First-principles data

Q: What does HSE06 give for CuFeO$_3$ (R$\bar{3}$) (remark: doubtful)?
A: The calculated electronic band gap is 0.28 eV.

Q: What does HSE06 give for WNi2Si2 (I4/mmm)?
A: The calculated electronic band gap is 0.00 eV.

Q: What does r²SCAN+SOC give for DyBaO$_6$I (P312) (remark: doubtful: so small a gap may close between the k-points)?
A: The calculated electronic band gap is 0.05 eV.

Task: estimate the LDA result for BiBaSe$_2$F (P4/nmm) ([110] axis strained by +1.5%, remaining dimensions unchanged).
Answer: calculated electronic band gap 0.61 eV